Calculated properties

Q: What does EAM (force field) give for Ti$_2$PdNi$_3$Al$_2$ (space group No. 156) ([1$\bar{1}$00] axis strained uniaxially by +1%)?
A: The volume is 16 Å³/atom.

Q: What does rVV10 give for V$_2$Pt$_2$S$_6$TeSe (space group No. 1)?
A: The volume is 20 Å³/atom.

Task: estimate the r2SCAN meta-GGA result for HfZr2Ag (space group P4/mmm) (-1% biaxial strain in the (110) plane).
Answer: volume 21 Å³/atom

Q: What does SCAN give for Li$_2$SrGeSe$_4$ (space group No. 121) (at a pressure of 1 GPa)?
A: The volume is 24 Å³/atom.

Task: estimate the DFT (PBEsol) result for Au$_3$Cu$_2$ (space group No. 164) ([11$\bar{2}$0] axis strained uniaxially by +3.6%).
Answer: volume 16 Å³/atom

Q: What does SevenNet-0 (machine-learned potential) give for La$_3$Ni$_2$Sn$_7$ (space group No. 65) ([010] axis strained uniaxially by -0.8%)?
A: The volume is 25 Å³/atom.

Task: estimate the DFT (PBEsol) result for Mg$_3$Pt$_3$Zn$_2$ (space group No. 71).
Answer: volume 15 Å³/atom

Task: estimate the r2SCAN+D3(BJ) result for C$_2$N$_2$O$_6$S$_2$ (space group No. 15) (at a pressure of 6 GPa).
Answer: volume 11 Å³/atom